Calculations on interstitial Ge in diamond cubic Si (Fd-3m) (charge +1, spin 1/2, about C3v symmetry, nucleus: Si with 4 Si at 2.35 to 2.41 Å, 2.97 Å from the atom with the most spin, mean of 3 alike) with HSE (remark: this charge is never the stable one; probably depends on the cell's size; the isotropic part lacks core polarization) yield a ²⁹Si isotropic hyperfine coupling constant of -14.7 MHz and a silicon-29 dipolar hyperfine coupling constant (A∥ − A_iso)/2 of -1.00 MHz.